Calculated properties

Task: estimate the PBEsol+D3(BJ) result for a V_Al^× center (site 5 of 5) in Al5 As3 Ga2 P4 [P1, triclinic] (28-atom simulation cell) (remark: doubtful: the moment doesn't fit the electron count, so bands are partly filled on this k-mesh).
Answer: net spin moment of the cell 0.666 μB and largest spin moment on one atom 0.077 μB

Q: What does PBEsol give for a Te_Ta center in LiNbO3-type LiTaO3 (doped with 12.5% tellurium) (remark: doubtful)?
A: The net spin moment of the cell is 0.407 μB and the largest spin moment on one atom is 0.065 μB.

Task: estimate the LDA result for a Se_Br center in Br1 Cs1 O3 [R3m, rhombohedral] (1 in every 9 substituted).
Answer: net spin moment of the cell 1 μB and largest spin moment on one atom 0.260 μB

Task: estimate the MGGAC result for a Ba_Sr center in Cr1 O6 Sc1 Sr3 [R-3c, rhombohedral] (doped with 16.7% barium) (remark: not the ground state).
Answer: net spin moment of the cell 6 μB and largest spin moment on one atom 2.783 μB

Q: What does HSE06 give for a Fe_Ir center in Ba2 Ir1 O4 [I4/mmm, tetragonal] (1 in every 5 substituted) (remark: doubtful)?
A: The net spin moment of the cell is 10 μB.

Task: estimate the r2SCAN result for a Ca_Rb center in Au1 K1 Rb1 Sb1 [P21/m, monoclinic] (1 in every 8 substituted) (remark: doubtful).
Answer: net spin moment of the cell 0.000 μB and largest spin moment on one atom 0.000 μB

Task: estimate the HSE06 result for Cu substituting for Fe in cubic perovskite SrFeO3 [Pm-3m] (1 in 8) (remark: doubtful).
Answer: net spin moment of the cell 25 μB and largest spin moment on one atom 3.672 μB

Q: What does r2SCAN give for an Ag_Ta center in trirutile NiTa2O6 (1 in every 8 substituted)?
A: The net spin moment of the cell is 7.999 μB and the largest spin moment on one atom is 1.731 μB.